Computed values

Task: estimate the SG4 result for Zr substituting for La in La2Au4ZnGa3 (space group C222) (1 in 6).
Answer: near-Fermi-level density of states (DOS, window half-width ≈ 0.4 eV) 0.557 states/eV per atom

Q: What does HSE12s give for orthorhombic Ca6Mg3Cu11AuGa9 (space group No. 21)?
A: The near-Fermi-level density of states (DOS, window half-width ≈ 0.4 eV) is 0.381 states/eV per atom.

Task: estimate the MACE-MPA-0 (machine-learned potential) result for an In substitutional on Au (site 3 of 4) in trigonal Au4Ga3Sb3 (space group No. 156) (1 in 12).
Answer: substitution energy E_sub 0.61 eV

Q: What does r2SCAN meta-GGA give for an Ag substitutional on Ni (next to 4 Co, 4 Fe and 4 Ni) in tetragonal MnFeCo2Ni4 (space group No. 99) (1 in 16)?
A: The near-Fermi-level density of states (DOS, window half-width ≈ 0.4 eV) is 0.699 states/eV per atom, the spin polarization near the Fermi level is -53.92 %, the total magnetic moment per cell is 49.88 Bohr magnetons and the maximum local spin moment is 3.576 Bohr magnetons.

Q: What does DFT (PBEsol) give for a neutral As-site vacancy (next to 3 Al and 1 Ga) in monoclinic Al4GaP3As2 (space group No. 8) (30-atom cell) (remark: doubtful: it relaxed to a cell whose proportions differ from the given one's by over 8%)?
A: The total magnetic moment per cell is 0.325 Bohr magnetons and the maximum local spin moment is 0.043 Bohr magnetons.

Task: estimate the DFT-LDA result for monoclinic Ag4GaSn (space group No. 12).
Answer: near-Fermi-level density of states (DOS, window half-width ≈ 0.4 eV) 0.293 states/eV per atom

Task: estimate the DFT (PBEsol) result for the (100) tetragonal FeCoPt4Ni2 surface (space group No. 139) (7.6 Å film).
Answer: work function 5.27 eV

Q: What does r2SCAN meta-GGA give for tetragonal Ca4In2O (space group No. 141)?
A: The near-Fermi-level density of states (DOS, window half-width ≈ 0.4 eV) is 0.303 states/eV per atom.